Calculated properties

CaZnF4 (space group I41/a) by r²SCAN => calculated electronic band gap 6.05 eV
Pd2CuAs6 (space group Pca21) by r²SCAN => mean atomic volume 18.0 Å3/atom
Ca6FeCrN6 (space group R3) by r²SCAN => mean atomic volume 15.5 Å3/atom
Pb3Ta2S4 (space group P-3m1) by vdW-DF3-opt2 => mean atomic volume 22.5 Å3/atom
(COS)2(CO2)9 (space group Pc) by r2SCAN+rVV10 => mean atomic volume 14.9 Å3/atom
NaLiLa7Co4Zn4B4 (space group I4mm) by r2SCAN+rVV10 => formation energy -0.30 eV per atom
Ni6Cd2TlSn2 (space group R-3m) by r²SCAN => theoretical density 9.46 g/cm^3, formation energy ΔEcp relative to the most competing phases 50 meV per atom, cohesive energy (E_coh) 3.57 eV per atom, density of states at the Fermi level 0.52 per eV per atom
lithium hafnate (space group Immm) by HSE06 => calculated Eg^dir 5.74 eV, calculated fundamental gap including spin–orbit effects 5.68 eV
LaSi2N3Cl2 (space group R32) by r²SCAN => theoretical density 3.47 g/cm^3, formation energy ΔEcp relative to the most competing phases 400 meV per atom, cohesive energy (E_coh) 5.24 eV per atom
scheelite-type barium molybdate(101) slab (space group I4_1/a) by r²SCAN => surface energy 0.54 J/m2
silicon monosulfide (space group Cmcm) by vdW-DF-cx => theoretical density 2.26 g/cm^3, formation energy ΔEcp relative to the most competing phases 67 meV per atom [observed: SiS (phase not stated): density = 1.853 g/cm³ (288 K)]
BaLa5AlSnO2 (space group P4/mmm) by r2SCAN+rVV10 => bulk elastic modulus 67 GPa
X2-Sc2SiO5 (space group C2/c) by HSE06 => formation energy -3.44 eV per atom
Sr7RuBi2 (space group Cmc2_1) by r2SCAN+rVV10 => theoretical density 4.85 g/cm^3, formation energy ΔEcp relative to the most competing phases 177 meV per atom, cohesive energy (E_coh) 2.95 eV per atom, density of states at the Fermi level 0.49 per eV per atom
HfVO4 (space group Cmmm) by r²SCAN => calculated Eg^dir 0.73 eV
YSc3Hf5Ge8Se24 (space group Cm) by r2SCAN+D4 => mean atomic volume 25.0 Å3/atom